With HSE06 on r²SCAN geometries, we obtain for a Zn atom (neighbours O at 1.85, 1.86 and 1.98 Å; nearest metal Zn at 2.73 Å; 2.29 Å from the defect) at an O vacancy (charge +1; the missing O was bonded to 1 Ga and 2 Zn; nearest metals Zn at 1.7 Å, Ga at 1.7 Å, Zn at 2.3 Å, Zn at 2.6 Å and Ga at 3.3 Å) in amorphous In-Ga-Zn oxide (In:Ga:Zn = 1:3:6) (remark: a learned potential made the glass; this form is never the stable one in HSE06) a net s spin on the atom (in its PAW sphere) of -0.001 electrons, a net p spin on the atom (in its PAW sphere) of 0.000 electrons and a net d spin on the atom (in its PAW sphere) of 0.004 electrons.